Calculated properties

## amorphous InGaZnO₄, In atom (bonded to 5 O; to 6 O without the defect; 2.27 Å from the defect) at an O vacancy (charge 0; the missing O was bonded to 3 In and 1 Zn; nearest metals Zn at 1.6 Å, In at 2.0 Å, In at 2.3 Å, In at 2.5 Å and Zn at 3.0 Å)
LAK on r2SCAN geometries results
remark: such values missed their lab check, which had only other elements; a learned potential made the glass
quadrupole coupling C_Q of ¹¹⁵In: -235 MHz